DFT results

According to DFT-PBEsol, Pb$_{2}$Cs$_{2}$ClBr$_{5}$ in #42 has a computed band gap of 1.7 eV.